First-principles data

LDA run on NbSbTe4 (space group Pmn21, No. 31), nanosheet, 1 ML (remark: doubtful) finished: electron work function = 4.65 eV
PBE run on L12 Fe3Pt, (111) surface plane, 8.6 Å slab finished: electron work function = 4.82 eV
SCAN run on Ba4O12Sn2TiZr (space group I4/mmm, No. 139) finished: electron effective mass = 0.32 m₀
PET-OMat-S+D3(BJ) (machine-learned potential) run on BiSbSe3 (space group R3m, No. 160) (remark: without LO-TO splitting) finished: ω_max(Γ) = 196 cm^-1
PET-MAD-S 1.6 (machine-learned potential) run on CuPt (space group P4/mmm), neutral Pt vacancy (next to 4 Cu and 8 Pt), 24-atom cell, Pt-rich finished: formation enthalpy = 1.10 eV
PBE run on CdHgSTe (space group P2, No. 3), Sb substituting for Te (next to 2 Cd and 2 Hg), 1 of 6 replaced finished: substitution energy E_sub = 0.97 eV
PBEsol run on wurtzite aluminum arsenide, Si substituting for Al, 1 of 24 replaced finished: substitution energy E_sub = 1.81 eV
PBE+D4 run on AsBrCuGa (space group R3m, No. 160), (11-20) surface plane, 6.1 Å slab (remark: doubtful: it includes the strain energy of another functional's geometry) finished: surface energy σ = 0.52 J/m2
r2SCAN run on As2Mo2O (space group R-3m, No. 166), (0001) surface plane, 6.3 Å slab finished: electronic DOS in a window of about ±0.2 eV centered on the Fermi energy = 0.963 states/eV per atom
PBE run on epsilon-tricopper antimonide, (100) surface plane, 4.3 Å slab finished: mean nearest-neighbour distance = 2.573 Å, distance between the top and bottom atomic planes of the slab = 2.658 Å, shortest interatomic distance = 2.510 Å
rigid-ion Morse (force field) run on Li8SiGeO8 (space group Amm2) finished: Voigt–Reuss–Hill shear modulus = 42.58 GPa, Young's modulus (Voigt–Reuss–Hill average) = 113.7 GPa, frequency of the highest optical mode at Γ in the computed cell = 896.3 cm^-1, mixing energy relative to Li4GeO4 and Li4SiO4 in the Cmcm structure = 1.786 meV/atom, Poisson's ratio (Voigt–Reuss–Hill average) = 0.335, aggregate compressional wave velocity VP = 7.891 km/s
PBE run on Mg2ZnSi3N6 (space group Cm), (010) surface, 13.8 Å film finished: surface energy σ = 0.88 J/m2